At the r2SCAN+U level, Cu3Mn3Te2O16 (Cm) shows a Mn-projected spin moment magnitude from a calculation with spin-orbit coupling of 2.63 Bohr magnetons and a net spin moment with SOC of 2.00 μB per formula unit. At the r2SCAN+U level, NpTl$_{3}$Br$_{6}$ (P2$_{1}$/c, #14) shows a Np-projected spin moment magnitude from a calculation with spin-orbit coupling of 3.65 Bohr magnetons and a net spin moment with SOC of 3.88 μB per formula unit. At the r2SCAN+U level, NiFrAsO$_{4}$ (R$\bar{3}$, #148) shows a Ni-projected spin moment magnitude from a calculation with spin-orbit coupling of 1.72 Bohr magnetons. At the r2SCAN+rVV10 level, UK$_{2}$Sb$_{2}$S$_{6}$ (C2/m, #12) shows a U-projected spin moment magnitude from a calculation with spin-orbit coupling of 1.77 Bohr magnetons. At the r2SCAN level, IrVTi$_{2}$ (Ama2, #40) shows a V-projected spin moment magnitude from a calculation with spin-orbit coupling of 0.70 Bohr magnetons. According to r2SCAN, Ti$_{2}$NpO$_{6}$ (C2/m, #12) has a Np-projected spin moment magnitude from a calculation with spin-orbit coupling of 2.47 Bohr magnetons. According to r2SCAN, TcPuF$_{7}$ (P2$_{1}$, #4) has a Pu-projected spin moment magnitude from a calculation with spin-orbit coupling of 4.15 Bohr magnetons, a Tc-projected spin moment magnitude from a calculation with spin-orbit coupling of 1.65 Bohr magnetons and a net spin moment with SOC of 1.86 μB per formula unit. At the r2SCAN+U+rVV10 level, FeRb$_{2}$I$_{4}$ (P2$_{1}$, #4) shows a Fe-projected spin moment magnitude from a calculation with spin-orbit coupling of 3.57 Bohr magnetons. According to r2SCAN, Pt$_{2}$FeMo (I4/mmm, #139) has a Mo-projected spin moment magnitude from a calculation with spin-orbit coupling of 0.87 Bohr magnetons, a Fe-projected spin moment magnitude from a calculation with spin-orbit coupling of 3.08 Bohr magnetons and a net spin moment with SOC of 2.02 μB per formula unit. According to r2SCAN+U, InCuTlF$_{6}$ (Imma, #74) has a Cu-projected spin moment magnitude from a calculation with spin-orbit coupling of 0.81 Bohr magnetons. According to r2SCAN, PuCoSb (F-43m) has a Pu-projected spin moment magnitude from a calculation with spin-orbit coupling of 4.45 Bohr magnetons, a Co-projected spin moment magnitude from a calculation with spin-orbit coupling of 1.22 Bohr magnetons and a net spin moment with SOC of 3.87 μB per formula unit. According to r2SCAN, In$_{3}$Pt$_{12}$Cr (P4/mmm, #123) has a Cr-projected spin moment magnitude from a calculation with spin-orbit coupling of 2.98 Bohr magnetons. According to r2SCAN, PuTl$_{3}$Na$_{2}$O$_{6}$ (C2/m, #12) has a Pu-projected spin moment magnitude from a calculation with spin-orbit coupling of 1.08 Bohr magnetons. At the r2SCAN+rVV10 level, NpInNa$_{2}$Cl$_{8}$ (P$\bar{1}$, #2) shows a Np-projected spin moment magnitude from a calculation with spin-orbit coupling of 3.53 Bohr magnetons and a net spin moment with SOC of 3.88 μB per formula unit. At the r2SCAN level, Cs2OsF6 (P-3m1) shows an Os-projected spin moment magnitude from a calculation with spin-orbit coupling of 0.93 Bohr magnetons. At the r2SCAN+rVV10 level, CsPdNpTe3 (P21/m) shows a Np-projected spin moment magnitude from a calculation with spin-orbit coupling of 3.34 Bohr magnetons. At the r2SCAN+rVV10 level, Na2YPaTe4 (P2/m) shows a Pa-projected spin moment magnitude from a calculation with spin-orbit coupling of 1.31 Bohr magnetons. At the r2SCAN+rVV10 level, KCuPuSeS2 (P21/m) shows a Pu-projected spin moment magnitude from a calculation with spin-orbit coupling of 4.04 Bohr magnetons and a net spin moment with SOC of 3.96 μB per formula unit. At the r2SCAN level, Ga$_{2}$IrCr (Fm$\bar{3}$m, #225) shows a Cr-projected spin moment magnitude from a calculation with spin-orbit coupling of 3.22 Bohr magnetons and a net spin moment with SOC of 3.29 μB per formula unit. At the r2SCAN+U level, AmCe$_{4}$O$_{9}$ (Imm2, #44) shows an Am-projected spin moment magnitude from a calculation with spin-orbit coupling of 5.09 Bohr magnetons and a net spin moment with SOC of 6.78 μB per formula unit. At the r2SCAN+rVV10 level, PuPbK$_{2}$Te$_{4}$ (P2/m, #10) shows a Pu-projected spin moment magnitude from a calculation with spin-orbit coupling of 4.34 Bohr magnetons. At the r2SCAN level, Li3AgU3Se8 (R-3m) shows a U-projected spin moment magnitude from a calculation with spin-orbit coupling of 1.89 Bohr magnetons. According to r2SCAN, AgPtPd$_{4}$ (Fddd, #70) has a Pd-projected spin moment magnitude from a calculation with spin-orbit coupling of 0.22 Bohr magnetons, a Pt-projected spin moment magnitude from a calculation with spin-orbit coupling of 0.30 Bohr magnetons and a net spin moment with SOC of 1.14 μB per formula unit. According to r2SCAN+rVV10, TcHgRb$_{2}$Cl$_{6}$ (C2/m, #12) has a Tc-projected spin moment magnitude from a calculation with spin-orbit coupling of 2.05 Bohr magnetons.